DFT results

r²SCAN+rVV10 predicts that a cubic ZrRu(100)/orthorhombic NiSi(011) junction has a work of separation of 4.17 J/m², a shortest distance across of 2.34 Å and a contact potential of -0.658 eV.

r²SCAN+rVV10 predicts that a MAX-phase Ti$_2$AlN(0001)/cubic Li$_3$Sb(110) junction, fit 4 (remark: this method failed a lab check: work of separation) has a work of separation of 2.17 J/m².